Calculated properties

compound & system & theory & remark & result \\
\hline
dissociation of adsorbed MoBr$_{2}$ into MoBr* and Br* on Si-terminated Mo$_{5}$Si$_{3}$(110) & - & rev-vdW-DF2 & this method puts whole depositions too far uphill & energy change of the surface reaction, each species adsorbed on its own 0.49 eV \\
AlH(acac) adsorbed on Al/Cu-terminated θ-CuAl2(101) & acac: acetylacetonate & optB88-vdW//rev-vdW-DF2 & the same calculation in rev-vdW-DF2 missed its lab check & reaction energy to form it from solid aluminum and gaseous CH$_{4}$, H$_{2}$O and H$_{2}$ 2.20 eV \\
α-quartz SiO$_{2}$(0001) with 9.7 geminal silanols per nm² & one impact of a neutral 50 eV Ar atom, incident along the normal, aimed at a point 0.1 Å from the highest Si atom, on a line that passes 1.36 Å from O at the top and 1.42 Å from O 0.2 Å below the top, slab at 0 K, at the moment of the greatest force on the projectile & r²SCAN & not checked against measurements; one trajectory, not a mean & relative potential energy (reference: substrate at rest, projectile far from the surface) 22.91 eV \\
a single In adatom on bare anatase TiO2(101) & - & transition-state theory on r²SCAN+rVV10 & this method missed its lab check on barriers; the search for paths was incomplete; a saddle lies slightly off the traced path & adatom hop rate per path along the easy diffusion direction at 25 °C 26000 s⁻¹; adatom hop rate per path along the easy diffusion direction at 100 °C 970000 s⁻¹; adatom hop rate per path along the easy diffusion direction at 250 °C 6e+07 s⁻¹; adatom hop rate per path along the easy diffusion direction at 400 °C 6e+08 s⁻¹ \\